Simulation summary

We ran r2SCAN meta-GGA on TbInSiO5 (C2/c) and found that its theoretical density is 6.42 g/cm^3 and its formation energy with respect to competing phases is 70 meV per atom.
We ran r²SCAN+rVV10 on WNi3P4 (No. 194) and found that its theoretical density is 7.86 g/cm^3, its formation energy with respect to competing phases is 41 meV per atom, its atomization energy per atom is 5.13 eV per atom and its DOS at the Fermi level is 0.26 per eV per atom.
We ran r²SCAN+U on CuAuCrO5 (No. 36) and found that its theoretical density is 5.44 g/cm^3 and its formation energy with respect to competing phases is 155 meV per atom.
We ran r2SCAN meta-GGA on Ba2Al2Te5 (No. 36) and found that its theoretical density is 4.80 g/cm^3, its formation energy with respect to competing phases is 92 meV per atom and its atomization energy per atom is 3.73 eV per atom.
We ran r2SCAN meta-GGA on ZnHfN (No. 51) and found that its theoretical density is 11.46 g/cm^3, its formation energy with respect to competing phases is 64 meV per atom, its atomization energy per atom is 5.42 eV per atom and its DOS at the Fermi level is 0.28 per eV per atom.
When FePd2 (No. 65) is calculated with r2SCAN meta-GGA, the theoretical density is 10.50 g/cm^3, the formation energy with respect to competing phases is 18 meV per atom, the atomization energy per atom is 4.43 eV per atom and the DOS at the Fermi level is 0.57 per eV per atom.
We ran r2SCAN meta-GGA on Mn3RhSi (No. 198) and found that its theoretical density is 7.11 g/cm^3, its formation energy with respect to competing phases is 5 meV per atom, its atomization energy per atom is 4.41 eV per atom and its DOS at the Fermi level is 0.46 per eV per atom.
When stannite-type silver zinc tin sulfide is calculated with r2SCAN meta-GGA, the theoretical density is 4.78 g/cm^3, the formation energy with respect to competing phases is 20 meV per atom and the atomization energy per atom is 3.27 eV per atom. Experimentally, Ag2ZnSnS4 (pirquitasite, I-4) has a density of 4.822 g/cm³ (calculated from X-ray cell, X-ray diffraction).
When RhZn3As3 (No. 36) (spin-restricted) is calculated with r²SCAN+rVV10, the theoretical density is 6.72 g/cm^3, the atomization energy per atom is 2.92 eV per atom and the DOS at the Fermi level is 0.234 per eV per atom.
We ran r2SCAN meta-GGA on CrCoSi (No. 62) and found that its theoretical density is 6.43 g/cm^3, its formation energy with respect to competing phases is -62 meV per atom and its atomization energy per atom is 4.68 eV per atom.
We ran r²SCAN+U+rVV10 on NiSb3O6 (P-1) and found that its theoretical density is 5.98 g/cm^3 and its formation energy with respect to competing phases is 43 meV per atom.
When ReTc3 (No. 223) is calculated with DFT (PBEsol), the theoretical density is 13.85 g/cm^3, the formation energy with respect to competing phases is 124 meV per atom and the DOS at the Fermi level is 1.43 per eV per atom.